First-principles data

When atomic H coadsorbed with 8.2 preadsorbed CH3 per nm² on Ir(211) (1.09 nm² cell) is calculated with r2SCAN+rVV10//rev-vdW-DF2 (remark: the same calculation in rev-vdW-DF2 missed its lab check on clean surfaces), the energy of formation from H2(g) is -0.56 eV and the shift in adsorption energy vs. the clean surface (positive if weaker) is 0.35 eV.
When O_i in a-InGaZnO4 (at a site where it rests at charge 0 as a peroxide ion, with O bonded to Ga at 2.05 Å, and O bonded to In at 2.15 Å, In at 2.21 Å, In at 2.65 Å, Fermi level at the conduction band minimum, against ½O2) is calculated with DD-PBE0 (remark: a learned potential made the glass; not checked against measurements, and a related check on crystals missed; one site in one model; includes a lasting rearrangement of the glass), the formation energy in charge state -2 is -1.37 eV.
We ran r2SCAN+rVV10//rev-vdW-DF2 on CH3CHOH(ads) on CH2CHCH2-precovered Mo(110) with a CH2CHCH2 areal density of 2.7 × 10^14 cm⁻² (1.12 nm² cell) (remark: the same calculation in rev-vdW-DF2 missed its lab check on clean surfaces) and found that its formation energy (gas-phase references: CH4, H2O, H2) is 1.49 eV and its shift in adsorption energy vs. the clean surface (positive if weaker) is 0.45 eV.
We ran HSE on substitutional N on an O site near the amorphous HfO2/amorphous InGa3Zn2O8 interface (1.5 Å into the amorphous InGa3Zn2O8 from interface 1, at a site bonded to 2 Ga + 1 Hf, Fermi level at the VBM of amorphous InGa3Zn2O8, against N2 molecules and O2 molecules) (remark: one site in one model; not checked against measurements) and found that its defect formation energy in charge state 0 is 4.84 eV and its defect formation energy in charge state -1 is 6.85 eV.
When HCO adsorbed on Ru(0001) precovered with 5.9 O per nm² (1.02 nm² cell) is calculated with rev-vdW-DF2 (remark: this method missed its lab check on clean surfaces), the formation energy (gas-phase references: CH4, H2O, H2) is 1.18 eV.
When interstitial O near the SiO2/Si(111) interface (2.9 Å into the amorphous SiO2 from interface 1, bonded to 1 O + 1 Si at charge 0, bonded to 2 Si at charge -2, Fermi level at the VBM of Si, against O2 molecules) is calculated with HISS (remark: one site in one model; not checked against measurements), the defect formation energy in charge state 0 is 1.55 eV and the defect formation energy in charge state -1 is 2.27 eV.
When CHOH adsorbed on Al/Cu-terminated θ-CuAl2 (101) slab is calculated with RPBE//rev-vdW-DF2 (remark: the same calculation in rev-vdW-DF2 missed its lab check), the formation energy (gas-phase references: CH4, H2O, H2) is 2.50 eV.
When self-trapped holes (a peroxide at charge +2) in amorphous In-Zn oxide (In:Zn = 5:1) (on atoms within a few Å of an O site at the top of the valence band, originally bonded to In at 2.16 Å, In at 2.16 Å, In at 2.25 Å, In at 2.49 Å, Fermi level at the conduction band minimum, against the perfect film) is calculated with DD-PBE0 (remark: a learned potential made the glass; not checked against measurements, and a related check on crystals missed; one site in one model), the formation energy in charge state +2 is 2.76 eV.
When RhCl(ads) on (Al,Rh)-terminated RhAl(110) with I preadsorbed at 4.9 nm⁻² (1.01 nm² cell) is calculated with rev-vdW-DF2 (remark: this method missed its lab check on clean surfaces), the formation energy E_f with respect to solid rhodium and gaseous HCl and H2 is -0.42 eV and the shift in adsorption energy vs. the clean surface (positive if weaker) is -0.27 eV.
We ran HSE06 (relaxed in HSE06) on O interstitial in amorphous Ga-Zn-O (Ga:Zn = 1:2) (at a site where it rests at charge 0 as a peroxide ion, with O bonded to Ga at 1.89 Å, Zn at 1.98 Å, and O bonded to Zn at 1.96 Å, Zn at 1.98 Å, Fermi level at the conduction band minimum, against ½O2) (remark: a learned potential made the glass; not checked against measurements, and a related check on crystals missed; one site in one model; a lower form of another sort isn't counted) and found that its formation energy in charge state -1 is -0.45 eV.
When O interstitial in amorphous Ga-Zn-O (Ga:Zn = 2:1) (at a site where it rests at charge 0 as a peroxide ion, with O bonded to Ga at 1.89 Å, Ga at 2.00 Å, Zn at 2.45 Å, and O bonded to Zn at 1.97 Å, Ga at 2.07 Å, Fermi level at the conduction band minimum, against ½O2) is calculated with HISS (remark: a learned potential made the glass; not checked against measurements, and a related check on crystals missed; a single hole may be bound too weakly; one site in one model), the formation energy in charge state -1 is -0.30 eV.
We ran r²SCAN on interstitial oxygen near the SiO2-on-Si0.75Ge0.25(001) interface, Si0.75Ge0.25 strained to Si (1.8 Å into the Si0.75Ge0.25 from interface 1, bonded to 2 Si at charge 0, bonded to 2 Si at charge -2, Fermi level at the VBM of Si0.75Ge0.25, against O2 molecules) (remark: one site in one model; its rebonding leaves an atom further out short of a bond; its depth differs with its charge; not checked against measurements) and found that its defect formation energy in charge state -1 is -0.58 eV.
When TiCl adsorbed on Si/Ti-terminated Ti5Si3(0001) is calculated with rev-vdW-DF2 (remark: this method missed its lab check), the formation energy E_f with respect to solid titanium and gaseous HCl and H2 is -2.43 eV.
We ran HSE on interstitial O near the interface of amorphous Al2O3 on amorphous InGa3Zn2O8 (2.9 Å into the amorphous Al2O3 from interface 2, bonded to 4 Al at charge +2, bonded to 3 Al at charge -2, Fermi level at the VBM of amorphous InGa3Zn2O8, against O2 molecules) (remark: one site in one model; the defect moves or rebonds away from this site; its depth differs with its charge; not checked against measurements) and found that its defect formation energy in charge state -1 is 3.15 eV.
We ran RPBE//rev-vdW-DF2 on SiH2I adsorbed on Si-terminated NiSi2(111) precovered with 8.7 Cl per nm² (1.15 nm² cell) (remark: the same calculation in rev-vdW-DF2 missed its lab check on clean surfaces; the surface itself rearranges; an adsorbed state may be short-lived) and found that its formation energy (gas-phase references: SiH4, HI, H2) is 1.01 eV and its shift in adsorption energy vs. the clean surface (positive if weaker) is 1.94 eV.
We ran HISS on the carbon interstitial (C_i) in the vicinity of the SiO2–4H-SiC(1-100) interface (6.2 Å into the 4H-SiC from interface 2, bonded to 1 C + 2 Si at charge +2, bonded to 4 Si at charge -2, Fermi level at the VBM of 4H-SiC, against graphite) (remark: one site in one model; its depth differs with its charge; not checked against measurements) and found that its defect formation energy in charge state -1 is 9.34 eV.
When SiHI2 on MnP-type RhSi(011) (axes b < a < c), Si termination, precovered with 8.8 Cl per nm² (1.58 nm² cell) is calculated with RPBE//rev-vdW-DF2 (remark: the same calculation in rev-vdW-DF2 missed its lab check on clean surfaces), the formation energy (gas-phase references: HI, SiH4, H2) is -0.41 eV.
We ran RPBE//rev-vdW-DF2 on CH2C(C)CH2 adsorbed on Al-terminated NiAl(100) (remark: the same calculation in rev-vdW-DF2 missed its lab check) and found that its formation energy w.r.t. CH4(g) + H2(g) is 4.31 eV.
When interstitial-type H defect near the boundary of non-crystalline Al2O3 on non-crystalline SiO2 (3.0 Å into the amorphous Al2O3 from interface 1, bonded to 1 O at charge +1, bonded to 2 Al at charge -1, Fermi level at the VBM of amorphous Al2O3, against H2 molecules) is calculated with HISS (remark: one site in one model; its depth differs with its charge; not checked against measurements), the defect formation energy in charge state +1 is -3.73 eV.
When CCCC adsorbed on Al/Ru-terminated RuAl(110) is calculated with rev-vdW-DF2 (remark: this method missed its lab check), the formation energy w.r.t. CH4(g) + H2(g) is 6.09 eV.
When interstitial O near the interface of Al2O3 on Ga-terminated GaAs(001) (1.0 Å into the amorphous Al2O3 from interface 2, the lower cation-terminated (001) face of GaAs against Al2O3, bonded to 1 Al + 2 Ga at charge +2, bonded to 1 Al + 2 Ga at charge -2, Fermi level at the VBM of GaAs, against O2 molecules) is calculated with r²SCAN (remark: one site in one model; the defect moves or rebonds away from this site; its depth differs with its charge; not checked against measurements), the defect formation energy in charge state +2 is -1.57 eV.
When a P vacancy near the Al2O3/In-terminated InP(001) interface (2.0 Å into the InP from interface 1, the upper cation-terminated (001) face of InP against Al2O3, at a site bonded to 4 In, Fermi level at the VBM of InP, against black P) is calculated with HISS (remark: one site in one model; includes a wider rearrangement of the stack; not checked against measurements), the defect formation energy in charge state +1 is 0.74 eV.
When CCHCHC adsorbed on O-precovered Rh(211) with 5.6 O atoms per nm² (1.07 nm² cell) is calculated with rev-vdW-DF2 (remark: this method missed its lab check on clean surfaces; the layer rearranges into a higher form than its reference, and a lower one may exist; the search may have missed a lower arrangement of the layer), the formation energy w.r.t. CH4(g) + H2(g) is 4.41 eV and the shift in adsorption energy vs. the clean surface (positive if weaker) is 0.72 eV.
We ran r2SCAN+rVV10//rev-vdW-DF2 on CH2 adsorbed on Ru/Si-terminated CsCl-type RuSi(110) precovered with 8.2 CH3 per nm² (0.97 nm² cell) (remark: the same calculation in rev-vdW-DF2 missed its lab check on clean surfaces; the surface itself rearranges) and found that its formation energy w.r.t. CH4(g) + H2(g) is 1.47 eV and its shift in adsorption energy vs. the clean surface (positive if weaker) is 0.17 eV.
We ran HSE on a V_As defect in the vicinity of the interface between Al2O3 and the In-terminated (001) surface of InAs (8.2 Å into the InAs from interface 2, the lower cation-terminated (001) face of InAs against Al2O3, at a site bonded to 4 In, Fermi level at the VBM of InAs, against grey As) (remark: one site in one model; a charge may be bound only by the small cell; not checked against measurements) and found that its defect formation energy in charge state -2 is 4.60 eV.
We ran HSE06+D3(BJ) on a Se vacancy near the interface of amorphous Al2O3 on monolayer WSe2 (1.5 Å into the monolayer WSe2 from interface 2, at a site bonded to 3 W, Fermi level at the VBM of monolayer WSe2, against trigonal Se) (remark: one site in one model; not checked against measurements) and found that its defect formation energy in charge state 0 is 3.63 eV and its defect formation energy in charge state -1 is 4.81 eV.
We ran optB88-vdW//rev-vdW-DF2 on cyclo[C(CH3)(Si)CHCHCHCH] adsorbed on Si-terminated HfSi(210) (axes b < c < a) (remark: the same calculation in rev-vdW-DF2 missed its lab check; some starts fell apart, so it may be short-lived) and found that its formation energy (gas-phase references: CH4, SiH4, H2) is 5.79 eV.
We ran RPBE//rev-vdW-DF2 on AlH(N(CH3)2) adsorbed on Al-terminated D023-ZrAl3(110) (remark: the same calculation in rev-vdW-DF2 missed its lab check) and found that its ΔE_f [Al(s), CH4(g), NH3(g), H2(g) reference] is 1.41 eV.
We ran optB88-vdW//rev-vdW-DF2 on single H atom on CoSi(100) (Co/Si termination) with 4.3 preadsorbed PF3 per nm² (1.17 nm² cell) (remark: the same calculation in rev-vdW-DF2 missed its lab check on clean surfaces) and found that its energy of formation from H2(g) is -0.22 eV and its shift in adsorption energy vs. the clean surface (positive if weaker) is -0.03 eV.
When CH3CHCH3 adsorbed on Ni/Si-terminated NiSi(010) (axes b < a < c) is calculated with optB88-vdW//rev-vdW-DF2 (remark: the same calculation in rev-vdW-DF2 missed its lab check), the formation energy w.r.t. CH4(g) + H2(g) is 0.91 eV.
We ran RPBE//rev-vdW-DF2 on TiO(CH3CH(CH3)O)3 adsorbed on the (100) surface of TiN terminated by both N and Ti (remark: the same calculation in rev-vdW-DF2 missed its lab check) and found that its ΔE_f [Ti(s), CH4(g), H2O(g), H2(g) reference] is 2.97 eV.
When Zr(cyclo[CCHCHCHCH])Cl3 adsorbed on Si-terminated ZrSi2(021) (axes c < a < b) is calculated with RPBE//rev-vdW-DF2 (remark: the same calculation in rev-vdW-DF2 missed its lab check), the ΔE_f [Zr(s), CH4(g), HCl(g), H2(g) reference] is 1.58 eV.